{"compound": "Cs2ZrCl6", "space_group": "P-3m1", "system": "+1% uniaxial strain along [1-100]", "method": "GGA-PBEsol", "E(ε) − E(0) [meV/atom]": 0.220, "stress along the uniaxial loading direction (positive for tension) [GPa]": 0.231}
{"compound": "rock-salt GaN", "system": "+2% [001] uniaxial strain", "method": "GGA-PBEsol", "E(ε) − E(0) [meV/atom]": 2.514, "stress along the uniaxial loading direction (positive for tension) [GPa]": 4.578}
{"compound": "monoclinic Ag2CdSnS4", "space_group": "Pm", "system": "under uniaxial strain of +4.5% in the [100] direction, other dimensions fixed", "method": "GGA-PBEsol", "E(ε) − E(0) [meV/atom]": 13.32, "stress along the uniaxial loading direction (positive for tension) [GPa]": 3.869}
{"compound": "orthorhombic CaPd2AsP3", "space_group": "Imm2", "system": "biaxially strained by +2.4% in the (001) plane", "method": "HSE12", "E(ε) − E(0) [meV/atom]": 12.69, "average in-plane stress (tensile positive) [GPa]": 4.090}
{"compound": "rhombohedral ordered Mg0.6Zn0.4S0.6Se0.4", "space_group": "R3m", "system": "-1.5% [1-100] uniaxial strain", "method": "SevenNet-0 (machine-learned potential)", "E(ε) − E(0) [meV/atom]": 1.011, "stress along the uniaxial loading direction (positive for tension) [GPa]": -0.915}
{"compound": "trigonal W2TiSiC4", "space_group": "P3m1", "system": "biaxially strained by +2% in the (0001) plane", "method": "PET-MAD-S 1.6 (machine-learned potential)", "E(ε) − E(0) [meV/atom]": 6.680, "average in-plane stress (tensile positive) [GPa]": 4.339}
{"compound": "tetragonal ordered Sn0.1Ge0.3Si0.6", "space_group": "I-4m2", "system": "-3% [110] uniaxial strain", "method": "r²SCAN", "E(ε) − E(0) [meV/atom]": 6.951, "stress along the uniaxial loading direction (positive for tension) [GPa]": -3.270}
{"compound": "trigonal ordered Ta0.5Nb0.5SiC2", "space_group": "P3m1", "system": "biaxially strained by -3% in the (10-10) plane", "method": "HSE12s", "E(ε) − E(0) [meV/atom]": 33.12, "average in-plane stress (tensile positive) [GPa]": -15.24}
{"compound": "Sn3Ge8Si", "space_group": "P3m1", "system": "+2.25% shear strain between [11-20] and [0001]", "method": "r²SCAN", "E(ε) − E(0) [meV/atom]": 1.400, "shear component of the stress tensor [GPa]": 0.781}
{"compound": "tetragonal Ba3PtO4", "space_group": "I4/mmm", "system": "biaxially strained by -0.5% in the (001) plane", "method": "PET-OMat-S+D3(BJ) (machine-learned potential)", "E(ε) − E(0) [meV/atom]": 0.858, "average in-plane stress (tensile positive) [GPa]": -1.511}
{"compound": "rhombohedral ordered PbS0.25Se0.5Te0.25", "space_group": "R3m", "system": "biaxially strained by +3% in the (11-20) plane", "method": "GGA-PBEsol", "E(ε) − E(0) [meV/atom]": 13.70, "average in-plane stress (tensile positive) [GPa]": 2.159}
{"compound": "tetragonal CuInSe2", "space_group": "P-4m2", "system": "ε_biax = +3% in the (001) plane, all other strains zero", "method": "r²SCAN", "E(ε) − E(0) [meV/atom]": 16.50, "average in-plane stress (tensile positive) [GPa]": 3.488}
{"compound": "Al2BP3", "space_group": "P3m1", "system": "-1.5% biaxial strain in the (0001) plane", "method": "SevenNet-l3i5 (machine-learned potential)", "E(ε) − E(0) [meV/atom]": 3.734, "average in-plane stress (tensile positive) [GPa]": -2.376}
{"compound": "B2PAs", "space_group": "I-42d", "system": "-3% uniaxial strain along [110]", "method": "GFN1-xTB (tight binding)", "E(ε) − E(0) [meV/atom]": 12.03, "stress along the uniaxial loading direction (positive for tension) [GPa]": -10.54}
{"compound": "tetragonal CsRbTe", "space_group": "P4/nmm", "system": "biaxially strained by +3% in the (001) plane", "method": "GGA-PBEsol", "E(ε) − E(0) [meV/atom]": 5.971, "average in-plane stress (tensile positive) [GPa]": 0.600}
{"compound": "orthorhombic ordered Cd0.6Hg0.4S0.8Te0.2", "space_group": "Imm2", "system": "biaxially strained by +1.5% in the (100) plane", "method": "Stillinger-Weber (force field)", "E(ε) − E(0) [meV/atom]": 3.904, "average in-plane stress (tensile positive) [GPa]": 1.550}